Simulation summary

1. AuInSSe (space group Cm): PET-OMat-S (machine-learned potential) average volume per atom 28.5 Å3/atom
2. Ti₄AlSb (space group C2/m), (110)-oriented surface, slab thickness = 10.2 Å: r2SCAN average nearest-neighbour interatomic distance 2.730 angstrom, film thickness (nucleus to nucleus) 8.766 angstrom, min. internuclear distance 2.638 angstrom
3. TaWRu2Co4 (space group P4mm): r2SCAN electronic density of states near the Fermi level (within about 0.4 eV) 0.781 states/eV per atom
4. YCu3Al2 (space group Cmcm), Zr substituting for Y, 1 in 4: r²SCAN+SOC electronic density of states near the Fermi level (within about 0.4 eV) 0.411 states/eV per atom
5. Ag2AuNTe4 (space group P-421m): vdW-DF3-opt1 average volume per atom 26.7 Å3/atom
6. InBiO4 (space group P2/c), F substituting for O (next to 2 Bi and 1 In), 1 in 16: SevenNet-0 (machine-learned potential) substitution energy -1.89 eV
7. BaRu₂Ge₂ (space group Fddd), (100)-oriented surface, slab thickness = 11.0 Å: PBEsol electronic density of states near the Fermi level (within about 0.2 eV) 0.685 states/eV per atom
8. HgZnSTe (space group P4̄m2), Al incorporated on the Hg sublattice, 12.5% Al doping: HSE06 computed widest band gap in the vicinity of the Fermi level 0.724 eV, computed energy separation between the highest filled and lowest empty states 0.000 eV
9. SnLaBiPbO₆ (space group R3): WC computed electronic band gap 1.76 eV
10. ZrFe₄Si₂ (space group P4₂/mnm): MS-PBEl magnetic moment per atom 1.14 Bohr magnetons per atom
11. MgCuP (space group F4̄3m), (110)-oriented surface, slab thickness = 10.2 Å: r2SCAN surface energy per unit area 0.84 J m⁻²
12. In₄SnO₈ (space group C2/m), neutral O vacancy (next to 4 In), 26-atom supercell, referenced to the pure elements: SCAN+rVV10 (remark: doubtful: it includes the strain energy of another functional's geometry) formation energy 3.99 eV